crystal & symmetry & system & method & calculated band gap [eV] \\
\hline
ordered GeS0.5Se0.25Te0.25 & I-4m2 & - & DFT-PBE & 0.00 \\
LiH & Fm-3m & +1.8% shear strain between [110] and [001] & DFT-PBEsol & 2.72 \\
rock-salt MgS & Fm-3m & - & HSE06@PBE & 3.90 \\
ordered Mg0.75Zn0.25O & Pm-3m & +2.25% shear strain between [001] and [110] & HSEsol & 4.09 \\